Calculated properties

| Compound | Space group | Theory | Remark | Bulk over shear modulus | Longitudinal sound speed [km/s] | Transverse sound speed [km/s] | Mean sound speed [km/s] | Debye temperature [K] | Minimum lattice thermal conductivity [W/(m K)] |
|---|---|---|---|---|---|---|---|---|---|
| orthorhombic Zn2Y | Imma | DFT (r2SCAN) | metallic, and in good metals electrons carry most of the heat | 1.56 | 4.67 | 2.74 | 3.04 | 335 | 0.77 |
| tetragonal Bi2Ba5OS | P4/mmm | r2SCAN+rVV10 | - | 1.68 | 3.41 | 1.96 | 2.18 | 195 | 0.37 |
| triclinic PtS4F | P-1 | r2SCAN+rVV10 | - | 1.58 | 3.17 | 1.86 | 2.06 | 220 | 0.49 |
| tetragonal CuPd2Rh | P4/mmm | DFT (r2SCAN) | metallic, and in good metals electrons carry most of the heat | 2.43 | 5.15 | 2.65 | 2.97 | 368 | 1.0 |
| monoclinic RuNa3O4 | C2/m | DFT (r2SCAN) | - | 1.55 | 5.80 | 3.42 | 3.79 | 497 | 1.4 |
| tetragonal Y4SiS3 | I4/mmm | DFT (r2SCAN) | metallic, and in good metals electrons carry most of the heat | 1.50 | 6.11 | 3.63 | 4.02 | 426 | 0.94 |
| tetragonal Al2Ir2CoVTi2 | P-4m2 | DFT (r2SCAN) | metallic, and in good metals electrons carry most of the heat | 1.74 | 6.09 | 3.47 | 3.86 | 476 | 1.2 |
| Sr5Cr3F19 | P1 | r2SCAN+U | - | 2.41 | 4.44 | 2.29 | 2.57 | 320 | 0.88 |